{"compound": "gaseous NbF4(NHMe)⁻", "system": "doublet, anion of: tetrafluoro(methylamido)niobium", "method": "ωB97X-D3(BJ)", "largest F-Nb-N angle [degrees]": 113}
{"compound": "gaseous NbF5(NH3)", "system": "name: amminepentafluoroniobium", "method": "ωB97X-D3(BJ)", "largest F-Nb-N angle [degrees]": 179}